Calculated properties

formula  space group  functional  formation energy [eV/atom]  measured
double perovskite Ba2LuReO6  -  r2SCAN  -2.93  -
Ca2NiPaO6  C2/m  r2SCAN+U  -2.93  -
CuAlBrCl3  P1  r2SCAN+rVV10  -1.32  -
KLaMo2O8  P-3m1  r2SCAN  -2.58  -
Ti4Ru3Ir  Pmmm  r2SCAN  -0.86  -
Cu2UO2(AsO4)2  C2/m  r2SCAN  -1.70  -
MgHf3P4  P2/c  r2SCAN  -1.23  -
CrO3  C2/c  r2SCAN+rVV10  -1.65  CrO3 (Ama2): formation enthalpy -585.8 kJ/mol (298 K)
K2IrF6  P-3m1  r2SCAN  -2.43  -
Li4HgSb2  R-3m  r2SCAN+rVV10  -0.49  -
Sr2Pt3InSi4  P-4m2  r2SCAN  -0.81  -
RaCeMn2O5  P4/mmm  r2SCAN+U  -2.78  -
Sr2MgAu  Amm2  r2SCAN  -0.42  -
Ba2NiPdN  P4/mmm  r2SCAN  -0.54  -
NiAs-type PtBi  P63/mmc  r2SCAN  -0.28  -
Y2RhGa3  Cm  r2SCAN  -0.83  -
GdI3  C2/m  r2SCAN+rVV10  -1.59  GdI3 (hexagonal, R-3): formation enthalpy -618 kJ/mol
Ba2Sn3Bi2  C2/m  r2SCAN+rVV10  -0.57  -
Co3Si  Pnma  r2SCAN  -0.14  -
Y5Sn4  P6_3/mcm  r2SCAN  -0.82  -
AgCu2AlSe4  I-42m  r2SCAN  -0.42  -
TiPt8  I4/mmm  r2SCAN  -0.49  -
AcRuIrGe2  I-4m2  r2SCAN  -0.78  -
TaGaAl  Cmcm  r2SCAN  -0.28  -